Computed values

Task: estimate the DFT-LDA result for Zn substituting for Mn in tetragonal MnGe2 (space group I4/mcm, no. 140) (1 out of 8) (remark: doubtful: the cells may differ in a second way, such as a distortion that only some of them made, so their differences needn't come from the stated change).
Answer: density of states within about 0.4 eV of the Fermi level 0.662 states/eV per atom and spin polarisation near the Fermi level 1.12 %

Task: estimate the AM05 result for Te substituting for S (next to 2 Cu and 2 Ge) in orthorhombic Cu2GeS3 (space group Imm2, no. 44) (1 out of 15).
Answer: density of states within about 0.4 eV of the Fermi level 0.124 states/eV per atom

Q: What does r2SCAN meta-GGA give for Sb substituting for Si in orthorhombic ScCu2Si (space group Cmcm, no. 63) (1 out of 8)?
A: The density of states within about 0.4 eV of the Fermi level is 0.371 states/eV per atom.

Q: What does DFT (PBEsol) give for tetragonal Sc2AgGa2 (space group P4/mbm, no. 127)?
A: The density of states within about 0.4 eV of the Fermi level is 0.633 states/eV per atom.

Q: What does r²SCAN+rVV10 give for Re substituting for Cu in TiCu2Al (space group Fm-3m) (12.5% Re)?
A: The density of states within about 0.4 eV of the Fermi level is 0.443 states/eV per atom.

Q: What does SCAN+rVV10 give for Cd substituting for Al in PtAuAl4 (space group P4/mmm) (1 in 16)?
A: The density of states within about 0.4 eV of the Fermi level is 0.350 states/eV per atom.

Task: estimate the mBEEF result for monoclinic Hf2ZrN (space group C2/m, no. 12).
Answer: density of states within about 0.4 eV of the Fermi level 0.670 states/eV per atom

Task: estimate the WC result for orthorhombic HfCoSi (space group Pnma, no. 62).
Answer: density of states within about 0.4 eV of the Fermi level 0.681 states/eV per atom

Q: What does DFT (PBEsol) give for Fe substituting for Pt in orthorhombic PtSi (space group Pnma) (1 in 16)?
A: The density of states within about 0.4 eV of the Fermi level is 0.256 states/eV per atom.

Task: estimate the HSE06 hybrid DFT result for a neutral vacant Ca site (site 2 of 2) in monoclinic Ca2HfTaN4 (space group P2/m, no. 10) (32 atoms/cell).
Answer: density of states within about 0.4 eV of the Fermi level 0.124 states/eV per atom

Q: What does HISS give for tetragonal Cu2SiSe4 (space group I-42m, no. 121)?
A: The density of states within about 0.4 eV of the Fermi level is 0.585 states/eV per atom.

Task: estimate the HISS result for C substituting for N (site 2 of 4) in triclinic ordered Hf0.375Zr0.625N (space group P-1, no. 2) (1 out of 16).
Answer: density of states within about 0.4 eV of the Fermi level 0.247 states/eV per atom

Task: estimate the HSE12s result for tetragonal BaPtAuAs2 (space group P4/nmm, no. 129).
Answer: density of states within about 0.4 eV of the Fermi level 0.272 states/eV per atom

Task: estimate the r2SCAN meta-GGA result for Co substituting for Nb (site 2 of 2) in hexagonal NbSe2 (space group P63/mmc, no. 194) (1 out of 12).
Answer: density of states within about 0.4 eV of the Fermi level 0.463 states/eV per atom, spin polarisation near the Fermi level 1.97 % and largest spin moment on one atom 1.714 μB

Q: What does optB88-vdW give for Mo substituting for Hf (4-fold site) in monoclinic Hf2Ti6C5 (space group Cm, no. 8) (1 out of 4)?
A: The density of states within about 0.4 eV of the Fermi level is 0.487 states/eV per atom.

Q: What does mBEEF give for trigonal ordered Ta1.5Nb0.5VC3 (space group P3m1, no. 156)?
A: The density of states within about 0.4 eV of the Fermi level is 0.397 states/eV per atom.

Task: estimate the r2SCAN meta-GGA result for a neutral Ti-on-Co antisite in tetragonal Ti2CrCo (space group P4/mmm, no. 123) (32 atoms/cell).
Answer: density of states within about 0.4 eV of the Fermi level 0.946 states/eV per atom

Q: What does HSE03 give for tetragonal Ti2MoAl5 (space group P4/mmm, no. 123)?
A: The density of states within about 0.4 eV of the Fermi level is 0.440 states/eV per atom.

Q: What does r2SCAN meta-GGA give for monoclinic LaY5Sb3As3 (space group Cm, no. 8)?
A: The density of states within about 0.4 eV of the Fermi level is 0.114 states/eV per atom and the energy of mixing from LaY5Sb6 and LaY5As6 in the C2/m structure is 31.63 meV/atom.

Task: estimate the DFT-LDA result for Ni substituting for Pd in tetragonal Ca4PdAg (space group P4/mcc, no. 124) (1 out of 4).
Answer: density of states within about 0.4 eV of the Fermi level 0.718 states/eV per atom

Task: estimate the HSE06 hybrid DFT result for monoclinic AgSnMnTe3 (space group P21/m, no. 11).
Answer: density of states within about 0.4 eV of the Fermi level 0.285 states/eV per atom, spin polarisation near the Fermi level 64.94 % and largest spin moment on one atom 4.351 μB

Task: estimate the r2SCAN meta-GGA result for Pt substituting for Ag in tetragonal Y4AgIn (space group P4/mmm, no. 123) (1 out of 4).
Answer: density of states within about 0.4 eV of the Fermi level 1.117 states/eV per atom

Task: estimate the r²SCAN+rVV10 result for neutral C at an interstitial site in orthorhombic PtNi5Al6 (space group Cmmm, no. 65) (36 atoms/cell).
Answer: density of states within about 0.4 eV of the Fermi level 0.353 states/eV per atom

Task: estimate the SOGGA result for monoclinic SrV3O8 (space group C2/m, no. 12).
Answer: density of states within about 0.4 eV of the Fermi level 0.312 states/eV per atom, spin polarisation near the Fermi level 85.71 % and largest spin moment on one atom 0.840 μB

Q: What does mBEEF give for tetragonal Y3RhZn2 (space group P4/mmm, no. 123)?
A: The density of states within about 0.4 eV of the Fermi level is 0.651 states/eV per atom.

Task: estimate the optB88-vdW result for a neutral Ca interstitial in Ca2Au4InAl3 (space group P-4m2) (30-atom cell).
Answer: density of states within about 0.4 eV of the Fermi level 0.420 states/eV per atom

Task: estimate the HSE06 hybrid DFT result for a neutral H interstitial in Ba2Pt3Zn6 (space group P31m) (33-atom cell).
Answer: density of states within about 0.4 eV of the Fermi level 0.305 states/eV per atom

Task: estimate the DFT (PBEsol) result for Ag substituting for Ti in hexagonal TiCoSi (space group P-62m, no. 189) (1 out of 9) (remark: doubtful: the average over energy may be far from the value at the Fermi level itself, and can even change the other way).
Answer: density of states within about 0.4 eV of the Fermi level 0.725 states/eV per atom

Q: What does r²SCAN+rVV10 give for Fe substituting for Ni in Ni3In2Se2 shandite (1 out of 12)?
A: The density of states within about 0.4 eV of the Fermi level is 0.425 states/eV per atom, the spin polarisation near the Fermi level is -11.17 %, the net spin moment of the cell is 4.767 μB and the largest spin moment on one atom is 2.718 μB.

Q: What does r2SCAN meta-GGA give for hexagonal ordered Cu6In0.5Ga0.5Sn (space group P-6m2, no. 187)?
A: The density of states within about 0.4 eV of the Fermi level is 0.280 states/eV per atom and the energy of mixing from Cu6InSn and Cu6GaSn in the P-6m2 structure is 2.623 meV/atom.

Q: What does WC give for tetragonal Ti5Ru4Zn (space group P4/mmm, no. 123)?
A: The density of states within about 0.4 eV of the Fermi level is 0.378 states/eV per atom.

Q: What does SOGGA give for cubic Nb3Ni (space group Pm-3n, no. 223)?
A: The density of states within about 0.4 eV of the Fermi level is 1.116 states/eV per atom.